DFT results

Calculations on Si replacing Al (SiAl) in ScAl2N3 (I-4m2, No. 119) (1 in 10) with optB88-vdW (remark: doubtful) yield a cell spin magnetic moment of 0.335 μ_B and a largest on-site spin moment of 0.044 μ_B.

With r2SCAN meta-GGA, we obtain for La2PdAgGe2 (11-20) (P-6m2, No. 187) (6.6 Å film) a surface energy of 1.25 J m⁻².

With r2SCAN meta-GGA, we obtain for Nb2VMo (110) (F-43m, No. 216) (4.5 Å film) a work function φ of 4.42 eV.

With BEEF-vdW, we obtain for W replacing Mo (WMo) (site 2 of 2) in K2Mo3As3 (P-6m2, No. 187) (1 in 12) (remark: doubtful: it includes the strain energy of another functional's geometry) a ΔE_sub of 0.36 eV.

Calculations on PdSn4 (100) (P4/nbm, No. 125) (12.9 Å film) with HISS yield an electronic density of states near the Fermi level (within about 0.2 eV) of 0.428 states/eV per atom.

With HSE06 hybrid DFT, we obtain for the (001) surface of Sr2TaN3 (C2/c) (12.5 Å film) a calculated lowest direct bandgap of 2.727 eV.

Calculations on Ag3Al (100) (C2/m, No. 12) (8.0 Å film) with r2SCAN meta-GGA (remark: doubtful: the cells may differ in a second way, such as a distortion that only some of them made, so their differences needn't come from the stated change) yield an electronic density of states near the Fermi level (within about 0.2 eV) of 0.338 states/eV per atom.

With AM05, we obtain for Ba2V3O9 (P21) a largest on-site spin moment of 0.914 μ_B.